We ran GGA-PBEsol on the rhombohedral GeSb$_{2}$Se$_{4}$(11$\bar{2}$0) surface (R$\bar{3}$m, no. 166) (5.7 Å film) (remark: doubtful: the cell's symmetry or starting geometry may have kept it from a lower structure) and found that its E$_{surf}$ is 0.3 J m-2.

When a neutral phosphorus vacancy (next to 3 Ga and 1 In) in trigonal In$_{2}$GaP$_{2}$As (P3m1, no. 156) (24-atom cell, from the pure elements) is calculated with WC (remark: doubtful: it includes the strain energy of another functional's geometry), the formation energy is 2.5 eV.